Calculated properties

1. ScRhAu2 (P4/mmm, #123), V_{Sc}^0 center, 32-atom cell, μ_i = μ_i(pure element): r²SCAN+SOC (remark: doubtful: it includes the strain energy of another functional's geometry) formation enthalpy 4.02 eV
2. YSc4AlN6 (Cm), neutral Sc vacancy (site 4 of 4), 24-atom cell: DFT-LDA (remark: doubtful) total spin magnetic moment of the cell 0.405 μB, maximum atom-resolved spin moment 0.208 μB